{"compound": "InGaZnO4 (amorphous, low density, 5.53 g/cm³)", "system": "O atom (bonded to 1 Ga and 3 Zn; 3.05 Å from the defect) at an O vacancy holding two H (charge +2; as one H on metal and a hydroxyl; the missing O was bonded to 1 In, 1 Ga and 1 Zn; nearest metals Zn at 1.9 Å, In at 2.1 Å, Ga at 2.7 Å, Zn at 3.4 Å and Zn at 3.4 Å)", "method": "r2SCAN", "remark": "not checked against measurements; a learned potential made the glass; without the cell's charged background, about 0.2 eV higher per unit of positive charge; with the core hole its sign may differ", "initial-state O 1s binding-energy shift (relative to its element's mean in the defect-free film) [eV]": 0.72, "initial-state O 1s binding-energy shift (relative to the same atom without the defect) [eV]": 0.16}